Calculated properties

We ran r²SCAN on B2 Ru3 Zr1 (P6/mmm) and found that its ωp is 4.86 eV, its √⟨v_F²⟩ is 3.75 ×10⁵ m/s, its ρ0λ product is 9.11 ×10⁻¹⁶ Ω m², its minimum plasma energy ħω_p is 4.05 eV, its ħω_p (max) is 6.15 eV and its ρλ product along the best axis is 6.24 ×10⁻¹⁶ Ω m².
We ran r²SCAN on Ag4 Pt1 Y5 (P4/mmm) and found that its ωp is 4.85 eV, its √⟨v_F²⟩ is 5.87 ×10⁵ m/s, its ρ0λ product is 12.8 ×10⁻¹⁶ Ω m², its minimum plasma energy ħω_p is 4.56 eV, its ħω_p (max) is 4.99 eV and its ρλ product along the best axis is 11.7 ×10⁻¹⁶ Ω m².
When Sc6Ir7Al16 (Fm-3m) is calculated with r²SCAN, the ωp is 2.05 eV, the √⟨v_F²⟩ is 2.29 ×10⁵ m/s, the ρ0λ product is 31.9 ×10⁻¹⁶ Ω m² and the spin polarization P of the electric current is -34 %.
When Ga1 La1 Zn2 (Amm2) is calculated with r²SCAN, the ωp is 2.57 eV, the √⟨v_F²⟩ is 3.83 ×10⁵ m/s, the ρ0λ product is 33.1 ×10⁻¹⁶ Ω m², the minimum plasma energy ħω_p is 2.45 eV, the ħω_p (max) is 2.69 eV and the ρλ product along the best axis is 30.3 ×10⁻¹⁶ Ω m².
We ran r²SCAN on Ni4 Ti3 Zr2 (P2₁/c) and found that its ωp is 1.73 eV, its √⟨v_F²⟩ is 1.41 ×10⁵ m/s, its ρ0λ product is 25.5 ×10⁻¹⁶ Ω m², its minimum plasma energy ħω_p is 1.69 eV, its ħω_p (max) is 1.78 eV and its ρλ product along the best axis is 24.0 ×10⁻¹⁶ Ω m².
When Au1 Sc1 Si1 (P2₁/m) is calculated with r²SCAN, the ωp is 1.25 eV, the √⟨v_F²⟩ is 2.71 ×10⁵ m/s, the ρ0λ product is 90.9 ×10⁻¹⁶ Ω m², the minimum plasma energy ħω_p is 1.03 eV, the ħω_p (max) is 1.37 eV and the ρλ product along the best axis is 78.9 ×10⁻¹⁶ Ω m².
We ran r²SCAN on Mg2 Sc1 (I4/mmm) and found that its ωp is 4.86 eV, its √⟨v_F²⟩ is 5.43 ×10⁵ m/s, its ρ0λ product is 11.9 ×10⁻¹⁶ Ω m², its minimum plasma energy ħω_p is 4.20 eV, its ħω_p (max) is 5.15 eV and its ρλ product along the best axis is 11.0 ×10⁻¹⁶ Ω m².
We ran r²SCAN on Ba1 P4 Pd2 (I4/mmm) and found that its ωp is 2.85 eV, its √⟨v_F²⟩ is 5.03 ×10⁵ m/s, its ρ0λ product is 32.0 ×10⁻¹⁶ Ω m², its minimum plasma energy ħω_p is 2.54 eV, its ħω_p (max) is 2.99 eV and its ρλ product along the best axis is 29.5 ×10⁻¹⁶ Ω m².